Simulation summary

crystal & space group & theory & remark & magnetization M [μB per atom] \\
\hline
Na3PbTi2C6N12 & P-31m & DFT-r2SCAN & the magnetic order is undecided & 0.04 \\
Ti2BaSe5 & P21/m & DFT-r2SCAN & - & 0.00 \\
AuLa3O6 & P21/c & DFT-r2SCAN & - & 0.00 \\
Cs8AuTl5In6 & R-3c & r²SCAN+rVV10 & - & 0.00 \\